[DFT-LDA] Ruddlesden-Popper Ca2HfO4, (001) film at +2% biaxial strain, space group Pbca, the ideal Ruddlesden-Popper cell's axes a ≤ b, single domain at 0 K and fixed strain (remark: not checked against measurements): lowest principal static k-value = 13.2, middle eigenvalue of ε_static = 23.0, largest principal component of the total (electronic + ionic) static dielectric tensor = 23.9
[r²SCAN+rVV10] β-Si3N4(0001) covered with NH2 (6.0 nm⁻²) and NH (6.0 nm⁻²), band of the antisymmetric N-H stretch of NH2 bonded to Hf (one mode per cell) at the reacting site after the step N-HfCl3* + NH3 → N-HfCl2(NH2)* + HCl (earlier: HfCl4 binds at N-H and loses Cl as HCl), 1.5 nm² supercell (remark: the product may have lower forms): ⟨d⟩ of the stretching bonds = 1.017 Å, longitudinal Cartesian force constant between the bonded atoms = 40.2 eV/Å²
[optB88-vdW//r²SCAN+rVV10] amorphous MoO3 with 4.1 OH/nm² (model of the native oxide on Mo), reaction O-H* + HfCl4 → O-HfCl3* + HCl at a full inhibitor layer of 3-hexyne (bound by hexyne + H* → C6H11*; 2.7 per nm²), less one molecule per cell,, 1.46 nm² surface unit cell (remark: not checked against measurements; a surface atom is drawn up, over an unknown barrier; one patch of a glass that a learned potential made): ΔE_rxn (separated reactants → separated products) = -0.16 eV
[HSE06 ΔSCF on r²SCAN geometries] low-density a-InGaZnO4 (ρ = 5.53 g/cm³), O atom (of a hydroxyl; neighbours Ga at 1.84 Å (which has 5 O), Zn at 1.95 Å (4 O); H at 0.962 Å; 0.96 Å from the defect) at interstitial H (charge -1; as a hydroxyl; nearest metals Ga at 2.4 Å, Zn at 2.5 Å, Ga at 2.7 Å, In at 2.9 Å and Zn at 3.0 Å) (remark: a learned potential made the glass; metals trap two of the electrons, and in HSE06 such forms are almost never as stable as charge +1; includes a lasting rearrangement of the glass; without the cell's charged background, about 0.2 eV higher per unit of positive charge): O 1s core-level shift (CLS) from the mean O binding energy in the pristine film = 1.47 eV
[r²SCAN + spin-orbit coupling] WP2 (C2/m), r2SCAN structure, axes b < c < a: ρ×λ figure of merit (constant mean free path, from the isotropic average of the conductivity tensor) = 29.0 ×10⁻¹⁶ Ω m²
[DD-PBE0] O vacancy that has trapped two H in amorphous Ga–Zn oxide of composition Ga:Zn = 5:1, averaged over sites (remark: a learned potential made the glass; not checked against measurements): trap depth E_c − E_t (+2/0) = 0.67 eV, E_C − ε(+2/0) after any downhill hop in each charge state = 0.80 eV
[ωB97M-V/SMD//B3LYP-D4] aqueous cleavage of the Si-H bond of Si(SiH3)(PH2)(OH)-H (a cluster model of silicon with phosphorus) by HF, 3 additional explicit H₂O, etchant at 1 mol L⁻¹, associative reaction path (remark: this method missed its lab check; in ωB97M-V/SMD it lies below a neighboring minimum, so is no barrier from that side): free energy of activation from the separated reactants to the first transition state at 25 °C (Si–F bond formation with 2 hydrogen transfers) = 55.0 kJ/mol
[GGA-PBEsol] wz-Al0.67Sc0.33N with a cation-site Lu concentration of 12.5%, σ = 0, Al26Sc16Lu6N48 SQS (one configuration), homogeneous P reversal, wurtzite → h-BN-like → inverted wurtzite (remark: not checked against measurements): polarization switching barrier = 41.7 meV per formula unit, relative energy of the reversed state (initial state = 0, dopants not redistributed) = 4.5 meV per formula unit, ferroelectric polarization P_s along c, half of the total reversal 2P_s = 90.8 μC/cm²
[rev-vdW-DF2] reaction MoO2(acac)2* → MoO2(acac)* + acac* on Mo(110) precovered with 9.1 H per nm², 1.75 nm² cell, acac: acetylacetonate (remark: this method missed its lab check on clean surfaces' barriers; the barrier may be too high, as the path starts above the reactants' lowest state; the path may rise further; only an estimate, as no saddle converged): reaction barrier measured from the adsorbed reactant = 1.32 eV, transition-state energy relative to the gas-phase reactant = -4.28 eV
[r²SCAN+rVV10] AlN(10-10) passivated with one NH2 group on every outermost Al and one H atom on every outermost N, gain peak (mostly the C-H stretch of CH3 bonded to N; the higher in wavenumber of 2 such) in the infrared difference spectrum (after less before, reacting groups only, field normal to the surface, 20 cm-1 line width) of the step N-H* + Hf(NMe2)4 → N-Hf(NMe2)3* + HNMe2, 0.9 nm² supercell (remark: not checked against measurements; noisy force constants; the product may have lower forms): per-cell gain in infrared absorption intensity, given as that of one equally tall line = 2.8 km/mol
[HSE06-D3(BJ) on r²SCAN+rVV10 geometries] R-stacked bilayer WS2 halfway between the AbA BcB and AbA CaC stackings, strain: -1% biaxial, stacking order: bottom → top, anions: uppercase (remark: not checked against measurements; sensitive to the layer spacing, which this method didn't relax): relative energy with respect to AbA BcB stacking = 24.63 meV per unit cell
[HSE06 on r²SCAN+rVV10 geometries] freestanding HfO2 membrane with (010) faces and 8 cation layers, derived from the polar oIII polymorph (Pca2_1), P ∥ c, 2 × (O → 2 F) per face, 26 Å² cell (remark: not checked against measurements; the k-mesh can miss a band edge): average ionization potential of the two surfaces = 8.38 eV, χ (mean of both faces) = 2.46 eV, theoretical E_g (counting any surface states) = 5.93 eV